First-principles data

crystal  space group  case  theory  remark  result
x = 1.5 composition of a-SiOₓ modeled by Si$_{44}$O$_{66}$  -  reaction Si-Si + HF → Si-F + H-Si of one molecule with one Si-Si bond, lowest located in a site search for this bond type  r2SCAN+rVV10  barely checked against measurements; the glass is a bond-switching model; probably about 0.2 eV too low, to judge by coupled cluster on molecules  energy of the activated complex relative to the free gas and the bare glass 0.54 eV
non-crystalline In–Ga–Zn oxide with [In]:[Ga]:[Zn] = 1:1:4  -  Ga atom (bonded to 4 O; 3.16 Å from the defect) at an O vacancy holding one H (charge +1; as H on metal; the missing O was bonded to 2 Ga and 1 Zn; nearest metals Zn at 1.9 Å, Ga at 1.9 Å, Ga at 1.9 Å, Ga at 3.2 Å and Ga at 3.4 Å)  DFT (r2SCAN)  such values missed their lab check; a learned potential made the glass  nuclear quadrupole coupling constant C_Q of ⁷¹Ga -8.0 MHz; EFG tensor asymmetry 0.41
wurtzite ZnO alloyed with Ca at 4.17% of the cation sites  -  unstressed, disorder represented by a single Zn$_{46}$Ca$_{2}$O$_{48}$ quasirandom cell  hybrid DFT (HSE06)  not checked against measurements  stiffened longitudinal acoustic velocity along c 6.36 km/s
bare ruthenium(0001)  -  H2 adsorbed on a full inhibitor layer of bis(dimethylamino)dimethylsilane (bound by SiMe2(NMe2)2 → SiC6H17N2* + ½ H2; 1.9 per nm²), A = 1.57 nm² per cell  r2SCAN+rVV10  the reference surface relaxed to a lower form  shortest adsorbate–surface H–Ru distance (H of the adsorbate, Ru of the surface) 3.17 Å; total Bader charge of the adsorbed molecule -0.03 e
Si(110) surface with its remaining dangling bonds terminated by H  -  reaction Si3H8(g) → SiH(SiH3)2* + H* (dissociative adsorption) at two bonded surface atoms (bare Si and bare Si), A = 1.25 nm² per surface cell  RPBE//r2SCAN+rVV10  not checked against measurements  adsorption energy prior to reaction, negative for binding 0.24 eV; E$_{rxn}$ (product vs. separated reactants) -1.52 eV
gas-phase dissociation InMe(OAc) → InMe + OAc  -  -  PBE0-D3(BJ)//ωB97X-D3(BJ)  not checked against measurements  BDE(0 K) 2.77 eV
non-crystalline In–Ga–Zn oxide with [In]:[Ga]:[Zn] = 2:1:1  -  In atom (bonded to 5 O at 2.07 to 2.32 Å) (the higher in coupling of 2 such), defect-free quenched configuration #7  HSE06 on r2SCAN geometries  such values missed their lab check, which had only other elements; a learned potential made the glass; the sign means little, as η is near 1  C_Q (e²qQ/h) of ¹¹⁵In 94 MHz
bare copper(100)  -  reaction Hf(NEtMe)4 → Hf(NEtMe)3* + NEtMe* (Hf(NEtMe)4 = tetrakis(ethylmethylamido)hafnium), A = 1.01 nm² per cell  RPBE//r2SCAN+rVV10  r2SCAN+rVV10 missed its lab check on barriers; crowded by its periodic images  ΔE‡ (from the adsorbed state) 0.76 eV; saddle-point energy relative to the isolated reactants 2.44 eV
wurtzite GaN with B on 25% of the cation sites  -  stress-free, one quasi-random Ga36B12N48 cell, uniform polarization reversal through the layered hexagonal structure  HSE06 on r2SCAN+rVV10 geometries  -  theoretical band gap (at the transition state) 3.42 eV
wurtzite GaN alloyed with Y at 33.3% of the cation sites  -  (0001)-oriented film at -1% biaxial strain, single Ga$_{32}$Y$_{16}$N$_{48}$ special quasirandom structure, monodomain  DFT (LDA)  not checked against measurements  e33 1.71 C/m2; e31 -0.77 C/m2; e15 -0.48 C/m2; piezoelectric stress constant e$_{31}$,f of a clamped thin film -1.73 C/m2
low-density amorphous structure of InGaZnO$_{4}$ at 5.53 grams per cubic centimetre  -  Zn atom (bonded to 4 O; 2.43 Å from the defect) at interstitial H (charge -1; as a hydroxyl; nearest metals Zn at 2.4 Å, In at 2.5 Å, In at 2.5 Å, In at 2.6 Å and Ga at 2.9 Å)  DFT (r2SCAN)  not checked against measurements; a learned potential made the glass; it may ionize in a larger cell; metals trap two of the electrons, and in HSE06 such forms are almost never as stable as charge +1; without the cell's charged background, about 0.2 eV higher per unit of positive charge; with the core hole its sign may differ  initial-state Zn 1s core-level binding energy shift relative to the Zn average in the defect-free film 0.25 eV; initial-state zinc 1s core-electron binding energy minus that of the same atom without the defect -0.02 eV
splitting of adsorbed CH$_{3}$CH$_{2}$CHC into adsorbed CH$_{3}$CHCHC and one hydrogen adatom on the silicon-terminated (210) face of TiSi (axis lengths b < c < a)  -  -  optB88-vdW//rev-vdW-DF2  the same calculation in rev-vdW-DF2 missed its lab check  intrinsic activation energy of the surface step, from the adsorbed reactant 0.44 eV
amorphous SiO2 with 4.1 OH per nm²  -  reaction O-H* + WF6 → O-WF5* + HF at a full inhibitor layer of bis(dimethylamino)dimethylsilane (bound by SiMe2(NMe2)2 + H* → SiC4H12N* + C2H7N; 2.1 per nm²), less one molecule per cell,, 1.45 nm² cell  HSE06-D3(BJ)//r2SCAN+rVV10  not checked against measurements; one patch of a glass that a learned potential made; the reference layer relaxed to a lower form; the slab has a lower form  saddle-point energy relative to the isolated reactants 0.60 eV; ΔE‡ (from the adsorbed state) 1.13 eV; shift of the transition-state energy by the inhibitor, inhibited less uninhibited surface, each at its best site 0.51 eV; energy of the adsorbed products relative to the separated reactants 0.35 eV; reaction energy from the separated reactants to the separated products 0.32 eV
MgCu2-type BaPt$_{2}$  -  cell and coordinates from the r²SCAN meta-GGA  r2SCAN + spin-orbit coupling + Boltzmann transport with a constant mean free path  the same calculation in r2SCAN missed its lab check; the mean Hall coefficient's sign depends on the scattering that is assumed  ordinary R$_{H}$ at 295 K (low-field limit, negative if electron-like) -4.49 ×10⁻¹⁰ m³/C
non-crystalline In–Ga–Zn oxide with [In]:[Ga]:[Zn] = 3:1:2  -  O atom (neighbours Zn at 2.02 Å (which has 4 O), Ga at 2.10 Å (5 O), In at 2.22 Å (6 O), In at 2.24 Å (6 O)), defect-free quenched configuration #2  HSE06 ΔSCF on r2SCAN geometries  not checked against measurements; a learned potential made the glass  O 1s core-level binding energy shift relative to the O average in the defect-free film -0.18 eV
Pt  #225  freestanding NW (wire axis ∥ [100], D = 0.86 nm), 15 atoms per unit cell  DFT-PBEsol  not checked against measurements  energy ΔE above the bulk crystalline phase (T = 0 K) 1.086 eV per atom; excess energy normalized by the nominal surface area at 0 K 2.48 J m⁻²
m-HfO$_{2}$  -  Cd dopant on a Hf site (Cd$_\text{Hf}$), net magnetization 1 μB (q = -1), 0 μB (q = -2)  DFT (r2SCAN)  one charge is never the lowest (negative U); such barriers missed their lab check, and real ones can be far lower  E$_{b}$,n (classical, CC diagram, q = -1 before capture) 2.12 eV
gas-phase ion-pair formation e⁻ + GaCl2(OPh) → GaCl(OPh)⁺ (rearranged) + Cl⁻ + e⁻  -  -  PBE0-D3(BJ)//ωB97X-D3(BJ)  not checked against measurements  thermodynamic threshold energy at 0 K 7.93 eV
aqueous cleavage of the Si-Si bond of Si(OSiH3)(SiH3)(OH)-SiH3 (a cluster model of silicon with oxygen) by water  -  +3 explicit H2O, pure H2O, associative  LC-ωPBE-D3(BJ)/SMD//B3LYP-D4  this method missed its lab check  largest free energy barrier at 25 °C measured from the reactants or any preceding minimum 97.4 kJ mol⁻¹; log10 k (Eyring, per bond, k in s⁻¹, 25 °C, pure water) -4.3
silicon dangling bond back-bonded to three oxygen atoms near the interface of SiO$_{2}$ with Si(001)  -  a-SiO$_{2}$ side of interface 1, d = 3.1 Å  TASK  one site in one model; one charge is only metastable; the same calculation in HSE06 missed its lab check  +1/0 trap level above the silicon valence band edge -0.47 eV; 0/-1 trap level above the silicon valence band edge 1.50 eV
wurtzite GaN alloyed with La at 16.7% of the cation sites  -  (0001) film, +2% epitaxial strain, one Ga$_{40}$La$_{8}$N$_{48}$ SQS supercell  DFT (r2SCAN)  not checked against measurements  electromechanical coupling factor kt² 3.3 %
non-crystalline In–Ga–Zn oxide with [In]:[Ga]:[Zn] = 1:1:2  -  O atom (neighbours Zn at 1.83 Å (which has 4 O), Zn at 1.91 Å (4 O), Zn at 1.92 Å (4 O)), pristine structure from quench run 1, 1 eV line broadening, absolute energy scale set by the measured peak of ZnO  r2SCAN with half a core hole  not checked against measurements; a learned potential made the glass  O K-edge XAS peak cross-section (1st of 5 peaks) 0.76 Mb; O K-edge XANES peak height (absolute cross section, 2nd of 5 peaks) 1.01 Mb; O K-edge XAS peak height (absolute cross section, 3rd of 5 peaks) 0.94 Mb; σ$_{abs}$ at the 4th of 5 O K-edge maxima 0.87 Mb; σ$_{abs}$ at the 5th of 5 O K-edge maxima 0.52 Mb
H$_{3}$O⁺-mediated Si–N bond hydrolysis in Si(NH$_{2}$)$_{3}$–N(CH$_{3}$)$_{2}$ (SiCN cluster model) in aqueous solution  -  extra explicit waters: 3, etchant: 1 M, mechanism: associative  LC-ωPBE-D3(BJ)/SMD//B3LYP-D4  this method missed its lab check  Gibbs energy change ΔG for forming the prereaction complex from the separated reactants at 25 °C -44.3 kJ mol⁻¹; Gibbs free energy of the first transition state (Si-O bond formation) relative to the separated reactants at 25 °C -15.9 kJ mol⁻¹; Gibbs free energy of the first intermediate (adduct) relative to the separated reactants at 25 °C -26.1 kJ mol⁻¹; free energy of the second transition state (3 hydrogen transfers) with respect to the isolated reactants at 25 °C -14.5 kJ mol⁻¹; ΔG(separated reactants → adduct Int2) at 25 °C -97.6 kJ mol⁻¹; Gibbs energy of the third activated complex (breaking of the Si-N bond and transfer of H) minus that of the separated reactants at 25 °C -58.3 kJ mol⁻¹
the gas-phase dissociation PFBr⁺ → PF + Br⁺  -  -  ωB97M-V//ωB97X-D3(BJ)  not checked against measurements  E$_{diss}$ at 0 K 6.06 eV